Compound; Space group; Functional; Result
Cu3AsSe2S2; Fmm2, no. 42; r2SCAN meta-GGA; "√⟨u_a²⟩ of Cu at 298 K 0.127 Å; RMS atomic displacement (Cu, b axis, 298 K) 0.122 Å; rms thermal displacement of Cu atoms parallel to c at 298 K 0.124 Å; √⟨u_a²⟩ of As at 298 K 0.091 Å; RMS atomic displacement (As, b axis, 298 K) 0.088 Å; rms thermal displacement of As atoms parallel to c at 298 K 0.088 Å"
Ag4HgGe2S7; Cc, no. 9; r2SCAN meta-GGA; "√⟨u_a²⟩ of Ge at 298 K 0.108 Å; RMS atomic displacement (Ge, b axis, 298 K) 0.110 Å; rms thermal displacement of Ge atoms parallel to c at 298 K 0.111 Å; √⟨u_a²⟩ of S at 298 K 0.139 Å; RMS atomic displacement (S, b axis, 298 K) 0.141 Å; rms thermal displacement of S atoms parallel to c at 298 K 0.132 Å"
Lu(CH3ON)2(HCO2)3; C2; r2SCAN meta-GGA; "√⟨u_a²⟩ of Lu at 298 K 0.083 Å; RMS atomic displacement (Lu, b axis, 298 K) 0.097 Å; rms thermal displacement of Lu atoms parallel to c at 298 K 0.093 Å; √⟨u_a²⟩ of C at 298 K 0.139 Å; RMS atomic displacement (C, b axis, 298 K) 0.138 Å; rms thermal displacement of C atoms parallel to c at 298 K 0.128 Å"
Mg2InMoO6; P1, no. 1; r2SCAN+U; "√⟨u_a²⟩ of Mo at 298 K 0.057 Å; RMS atomic displacement (Mo, b axis, 298 K) 0.056 Å; rms thermal displacement of Mo atoms parallel to c at 298 K 0.057 Å; √⟨u_a²⟩ of O at 298 K 0.072 Å; RMS atomic displacement (O, b axis, 298 K) 0.074 Å; rms thermal displacement of O atoms parallel to c at 298 K 0.077 Å"
GaPSe3S; P1; r2SCAN+rVV10; "√⟨u_a²⟩ of Se at 298 K 0.105 Å; RMS atomic displacement (Se, b axis, 298 K) 0.117 Å; rms thermal displacement of Se atoms parallel to c at 298 K 0.124 Å; √⟨u_a²⟩ of S at 298 K 0.122 Å; RMS atomic displacement (S, b axis, 298 K) 0.101 Å; rms thermal displacement of S atoms parallel to c at 298 K 0.099 Å"
As2SO6; P21212, no. 18; r2SCAN+rVV10; "√⟨u_a²⟩ of As at 298 K 0.122 Å; RMS atomic displacement (As, b axis, 298 K) 0.125 Å; rms thermal displacement of As atoms parallel to c at 298 K 0.120 Å; √⟨u_a²⟩ of S at 298 K 0.143 Å; RMS atomic displacement (S, b axis, 298 K) 0.101 Å; rms thermal displacement of S atoms parallel to c at 298 K 0.136 Å"
BaAgAuSnSe4; C2; r2SCAN+rVV10; "√⟨u_a²⟩ of Se at 298 K 0.126 Å; RMS atomic displacement (Se, b axis, 298 K) 0.137 Å; rms thermal displacement of Se atoms parallel to c at 298 K 0.128 Å"
CaGa2As2O7; R32, no. 155; r2SCAN meta-GGA; "rms thermal displacement of O atoms parallel to c at 298 K 0.129 Å; rms vibrational amplitude of oxygen in a direction perpendicular to c at 298 K 0.130 Å"